Computed values

Calculations on LaNi2P2 in No. 139 (with the lattice vectors of CaNi2P2) with DFT-PBEsol yield a ρλ along the c-axis of 12.04 10⁻¹⁶ Ω m². Calculations on B2 ZrRu ((001)-plane biaxial strain: -1.5%) with DFT-PBE yield a ρλ along the c-axis of 17.58 10⁻¹⁶ Ω m², a strain energy Es of 8.696 meV atom⁻¹ and a mean in-plane stress (negative in compression) of -5.369 GPa. Calculations on NbSiAs in No. 129 (-3.6% biaxial strain in (001), no Poisson relaxation) with DFT-PBEsol yield a ρλ along the c-axis of 48.70 10⁻¹⁶ Ω m², a strain energy Es of 57.70 meV atom⁻¹ and a mean in-plane stress (negative in compression) of -17.65 GPa. Calculations on Pt2Ga3 in P-3m1 (-0.75% biaxial strain in the (0001) plane) with DFT-PBEsol yield a ρλ along the c-axis of 27.73 10⁻¹⁶ Ω m², a strain energy Es of 0.891 meV atom⁻¹ and a mean in-plane stress (negative in compression) of -1.155 GPa. With PBEsol+D3(BJ), we obtain for hcp zinc ((0001)-plane biaxial strain: +1.2%) a ρλ along the c-axis of 6.218 10⁻¹⁶ Ω m², a strain energy Es of 1.684 meV atom⁻¹ and a mean in-plane stress (negative in compression) of 2.002 GPa. Calculations on Sn2Co in I4/mcm with DFT-r2SCAN yield a ρλ along the c-axis of 20.08 10⁻¹⁶ Ω m². With DFT-r2SCAN, we obtain for TaVWC2 in No. 160 (with the lattice vectors of HfVWC2) a ρλ along the c-axis of 6.812 10⁻¹⁶ Ω m². Calculations on Ti3CN2 in No. 139 with DFT-PBEsol yield a ρλ along the c-axis of 11.46 10⁻¹⁶ Ω m².